{"compound": "amorphous In-Ga-Zn oxide (In:Ga:Zn = 2:2:1)", "system": "O atom (bonded to 3 In and 1 Zn; 2.70 Å from the defect) at interstitial H (charge -1; as a hydroxyl; nearest metals In at 2.5 Å, In at 2.7 Å, Ga at 2.8 Å, In at 2.8 Å and In at 2.9 Å)", "method": "r2SCAN", "remark": "not checked against measurements; a learned potential made the glass; metals trap two of the electrons, and in HSE06 such forms are almost never as stable as charge +1; without the cell's charged background, about 0.2 eV higher per unit of positive charge; with the core hole its sign may differ", "initial-state chemical shift of the O 1s binding energy from its mean in the defect-free film [eV]": -0.03, "O 1s binding energy shift in the initial-state approximation, relative to the same atom without the defect [eV]": -0.49}
{"compound": "rs-AlN with 25 cation% Zn and 25 cation% Si", "system": "zero external stress, random alloy modelled by one Al24Zn12Si12N48 SQS", "method": "LDA", "remark": "not checked against measurements", "cell parameter a [Å]": 4.042}